| formula | symmetry | system | theory | remark | energy relative to the Pm ordering with 50% unlike pairs [meV atom⁻¹] |
|---|---|---|---|---|---|
| Mo₄S₅Se₃ | Pm | Pm-type order, 25% pairs of dissimilar atoms | r2SCAN+rVV10 | doubtful: it includes the strain energy of another functional's geometry | 4.669 |